transition-state theory on r²SCAN+rVV10 run on OH-terminated amorphous HfO2 (6.7 OH nm⁻²), tetraisopropoxohafnium adsorbed on a full inhibitor layer of (dimethylamino)trimethylsilane (bound by SiMe3(NMe2) + H* → SiC3H9* + C2H7N; 2.5 per nm²), less one molecule per cell,, 1.19 nm² cell, gas at 10 Pa (remark: not checked against measurements; one patch of a glass that a learned potential made; with estimated vibrations) finished: common logarithm of the fraction of sites occupied by the intact molecule at equilibrium at 250 °C, disregarding reactions = -5.0